| crystal | symmetry | case | theory | remark | result |
|---|---|---|---|---|---|
| K2CuAgHf2Te6 | Amm2 | - | PBEsol | - | atomic volume 28.6 Å^3/atom |
| trigonal In2Ga3Al3Sb8 | P3m1, No. 156 | - | PBEsol+D3 | doubtful: it includes the strain energy of another functional's geometry | E_f -0.08 eV per atom |
| orthorhombic Cr4Fe2AlGa | Pmmn, No. 59 | - | PBEsol | - | atomic volume 11.3 Å^3/atom |
| monoclinic BaCa5O6 | C2/m, No. 12 | +1.5% (001) biaxial strain | r2SCAN | - | ΔE vs. the undeformed cell 4.072 meV per atom; mean in-plane stress (negative in compression) 3.055 GPa |
| rhombohedral HfSn3S7Se | R3m, No. 160 | -1.6% (0001) biaxial strain | HSE06 | - | theoretical energy gap 1.42 eV |
| trigonal TiGe2O6 | P-31m, No. 162 | - | PBEsol | without LO-TO splitting | ω_max(Γ) 742 1/cm |
| Ar | Fm-3m | at 4.5 GPa | revTPSS | - | harmonic mean of the directional hole effective masses 1.656 m0 |
| BaLa2MgS5 | I4/mcm | -2% uniaxial strain along [110] | HSE06 | - | theoretical minimum direct band gap 2.280 eV |
| monoclinic Ag2ZnGa2S5 | Cm, No. 8 | - | PET-MAD-S 1.6 (machine-learned potential) | - | min. optical phonon freq. at Γ (imag. as negative) 33.66 1/cm |
| Mg2AuAlTe4 | I-42m | - | evGW0@PBEsol | - | theoretical minimum direct band gap 2.213 eV |
| B11 TiAg | - | +0.8% uniaxial strain parallel to [110] | LDA | doubtful | Fermi velocity averaged over the Fermi surface 3.503 10⁵ m/s |
| trigonal Mn2GeBr6 | P-31m, No. 162 | P-31m atomic arrangement with 67% mixed pairs | r²SCAN+rVV10 | - | maximum atom-resolved spin moment 4.509 Bohr magnetons |
| trigonal La2Y3LuO9 | P3m1, No. 156 | - | r2SCAN | - | E_f -3.80 eV per atom |
| orthorhombic BaSrRu2O6 | Imm2, No. 44 | +1.5% uniaxial strain parallel to [001] | LDA | - | magnetic moment 0.27 Bohr magnetons per atom |
| tetragonal CsNa2PO4 | I-42m, No. 121 | - | PBEsol | - | second-order elastic constant C33 64.94 GPa; second-order elastic constant C44 18.95 GPa; Poisson's ratio νH in the Hill approximation 0.298; longitudinal wave speed cL in a polycrystal 4.647 km/s; shear sound speed (polycrystalline) 2.493 km/s; Debye temperature from elastic constants 332.1 K |
| MgInAlSe4 | I-4 | - | HSE06 | - | theoretical minimum direct band gap 2.893 eV |